Compound & Space group & Case & Method & Result & experiment \\
\hline
triclinic SnInAu$_8$Pd$_2$ & P$\bar{1}$, No. 2 & -0.75% (001) biaxial strain & PET-OMat-S (machine-learned potential) & atomic volume 18.1 Å³ per atom & - \\
monoclinic SnY$_4$PTe$_2$ & P2/m, No. 10 & - & SevenNet-0 (machine-learned potential) & compression modulus 63 GPa & - \\
tetragonal Pb$_4$Au$_3$Ba$_2$As & P$\bar{4}$m2, No. 115 & - & DFT-PBEsol & atomic volume 28.1 Å³ per atom & - \\
Pb5ZnSe6 & C2/m & +1% uniaxial strain along [001] & DFT-HSE06 & calculated band gap 1.10 eV & - \\
trigonal CrRbS$_2$O$_8$ & P$\bar{3}$, No. 147 & +3.6% shear, axes [0001] and [1$\bar{1}$00] & DFT-HSE06 & mean NN distance 1.626 Å; minimum distance from S to its nearest neighbors 1.439 Å; longest S–neighbour distance in the first coordination sphere 1.473 Å & - \\
orthorhombic Ni$_5$Pt$_7$ & Pmm2, No. 25 & - & DFT-r2SCAN & magnetic moment per atom 0.55 Bohr magnetons per atom & - \\
Sn6SSe3Te2 & P3m1 & - & DFT-PBEsol & atomic volume 27.2 Å³ per atom & - \\
cubic LaAlO3 & Pm-3m & - & DFT-PBEsol & strong-absorption onset (α = 10 μm⁻¹) 4.670 eV; power reflection coefficient at 589 nm 15.23 %; 589 nm refractive index 2.280; k (589 nm) 0.000; 193 nm refractive index 2.498; k (193 nm) 0.600 & LaAlO3 (phase not stated): refractive index 4.98 (at 299792 nm, at 1 THz) \\